Simulation summary

Sm$_2$OS$_2$ [No. 14], (010) surface, thickness t = 3.5 Å / PBEsol / magnetization M 2.00 μ_B/atom
Pt2Ni5 [I4/mmm] / PBEsol / magnetization M 0.53 μ_B/atom
YMn2Si2 [I4/mmm] / PBEsol / magnetization M 0.68 μ_B/atom
K$_2$MnCl$_4$Br$_2$ [No. 139], (101) surface, thickness t = 17.0 Å / r2SCAN / magnetization M 0.33 μ_B/atom
Mn2FePtNi2 [P4mm], (110) surface, 5.8 Å film / PBEsol / magnetization M 2.05 μ_B/atom
TiCo$_2$Se$_3$ [No. 11], 2D slab, 2-layer / GAM / magnetization M 0.60 μ_B/atom
plutonium bismuthide [No. 225], (110) surface, thickness t = 6.7 Å / r2SCAN (remark: not the ground state; doubtful: the cell isn't fully relaxed) / magnetization M 2.55 μ_B/atom
Ca$_3$RuFe$_2$O$_9$ [No. 164] / PBEsol / magnetization M 0.62 μ_B/atom
CrAl$_3$ [No. 194], (0001) surface, thickness t = 6.8 Å / HSE06 / magnetization M 0.89 μ_B/atom
Cu$_3$AgBi$_2$O$_8$ [No. 2] / PBEsol / magnetization M 0.04 μ_B/atom
Mn3Ge [R-3m] / r2SCAN+rVV10 / magnetization M 2.32 μ_B/atom [measured: Mn3Ge (D0_22, I4/mmm): saturation moment per atom = 0.23 μB (298 K, composition Mn3.4Ge)]
Sc$_5$TiIn$_6$ [No. 71], (001) surface, thickness t = 13.3 Å / PBEsol / magnetization M 0.18 μ_B/atom
Cs2KNiF6 [Fm-3m], (110) surface, 12.5 Å film / WC / magnetization M 0.16 μ_B/atom
WFe$_5$Al$_4$ [No. 123] / PBEsol / magnetization M 0.14 μ_B/atom
MnFe$_2$Pd$_3$Ni$_3$ [No. 155] / PBEsol / magnetization M 1.35 μ_B/atom
SrVZnF$_6$ [No. 149], (11-20) surface, thickness t = 10.8 Å / HSE06 / magnetization M 0.33 μ_B/atom
Fe$_4$Ni$_5$ [No. 71], (010) surface, thickness t = 4.4 Å / r2SCAN (remark: doubtful: a label or description may not fit the structure that was computed) / magnetization M 1.82 μ_B/atom
Ta$_4$CoRu$_7$Al$_4$ [No. 215] / HSE06 / magnetization M 0.06 μ_B/atom
Fe$_2$Sc$_4$SiGe$_3$ [No. 8] / HSE06 / magnetization M 0.46 μ_B/atom
Co$_4$Pd$_2$Ni [No. 160], (11-20) surface, thickness t = 3.9 Å / PBEsol / magnetization M 1.30 μ_B/atom
NiTaO4 [I41md], (110) surface, 4.6 Å film / HSE06 / magnetization M 0.17 μ_B/atom
TiMnSe$_4$ [No. 12], 2D slab, 1-layer / vdW-DF / magnetization M 0.49 μ_B/atom
MnAu$_3$, (0001) surface slab, approx. thickness 9 Å, Cu instead of the outermost Au / HSE06 / magnetization M 1.18 μ_B/atom
RaMnSbF [P4/nmm], (100) surface, 6.7 Å film / PBEsol (remark: not the ground state) / magnetization M 0.73 μ_B/atom